Simulation summary

Formula	Symmetry	Method	Energy of mixing from SnHg3Se4 and SnCd3Se4 in the I-42m structure [meV/atom]
SnCdHg2Se4	I-42m	PET-MAD-S 1.6 (machine-learned potential)	1.357